Crystal, Symmetry, System, Method, Remark, Result
hexagonal Ca2 Ge3 Pd6, "P-62m, hexagonal", -, SOGGA, doubtful: it includes the strain energy of another functional's geometry, formation energy per atom -0.6 eV/atom
InGa4N5, Imm2, "neutral H interstitial, 30-atom cell, from the pure elements", r²SCAN, -, energy of formation 2.5 eV
hexagonal C2 Sb1 Sc4 Sn1, "P-6m2, hexagonal", "V_Sc (q = 0) center (site 1 of 2), supercell size: 32 atoms", PBEsol, -, mean density of states in a window of roughly ±0.4 eV centred on E_F 0.369 states/eV per atom
Ag3Cu2, P4/mmm, -, EAM (force field), -, bulk modulus 124 GPa
orthorhombic Sn2 Ta1, "Fddd, orthorhombic", "(100) face, 5.6 Å thick film", r²SCAN, -, γ_surf 1.1 J/m2
monoclinic Bi8 S2 Se3 Te1, "Pm, monoclinic", -, r²SCAN+D3(BJ), -, formation energy per atom -0.3 eV/atom
cubic Bi2 Pd1, "Fm-3m, cubic", "Pd_Bi (q = 0) center, 24-atom simulation cell, Pd-rich chemical potentials", MS-B86bl, doubtful: it includes the strain energy of another functional's geometry, energy of formation 0.7 eV
monoclinic VCl3 (vanadium(III) chloride), "C2/m, monoclinic", "freestanding sheet, layer count 2", r²SCAN+D3(BJ), doubtful: this method may have relaxed the cell to another structure than the given one, cleaving energy 0.2 J/m2